DFT results

Task: estimate the RPBE ΔSCF on r²SCAN+rVV10 geometries result for a C atom (bonded to 3 F and C; C-F 1.35 Å, C-C 1.52 Å) of intact adsorbed hexafluoroacetylacetone (enol) on bare (0001)-oriented ruthenium surface (at a coverage of 0.99/nm²) (remark: not checked against measurements).
Answer: core-level C 1s binding-energy shift (relative to C bonded to 3 F and C in gaseous Hhfac, 1.32, 1.34, 1.35 and 1.54 Å from its heavy neighbours, after adding the adsorbate-free surface's work function) -2.59 eV